First-principles data

cubic LaNiSb(111) surface in #216, outermost layer a half layer of La, subsurface Sb, from the bulk band edges by r2SCAN → ionization potential 2.12 eV